First-principles data

At the r2SCAN level, Zr5RuSb2 [I4/mcm] shows a magnetic moment of 0.0 Bohr magnetons per atom.
According to PBEsol, YbLa2O4I [#123] has a f-electron excitation energy to the unoccupied bands in the Hubbard-I approximation of 8.1 eV.
At the HSEsol level, K4YAc6Cl25 [Pm] shows a calculated Eg^dir of 5.26 eV, a density ρ of 4.09 g/cm³ and a ΔE vs. competing phases of 35 meV per atom.
According to r2SCAN, AuMnGe [#216] has a density ρ of 9.47 g/cm³, a ΔE vs. competing phases of 81 meV per atom, a cohesive energy Ec of 3.66 eV atom⁻¹ and a DOS at the Fermi level of 0.27 per eV per atom.